Computed values

Compound, Case, Theory, Quadrupole coupling constant CQ(²⁷Al) [MHz], Voronoi spin population of the atom [electrons]
sapphire (alumina), "Mg incorporated on the Al sublattice paired with Y incorporated on the Al sublattice (Mg_Al–Y_Al), charge +2, spin 3/2, about C1 symmetry, nucleus: Al with 6 O at 1.83 to 2.00 Å, 1.89 Å from the atom with the most spin", DD-PBE0 on HSE06 geometries, -3.26, -0.009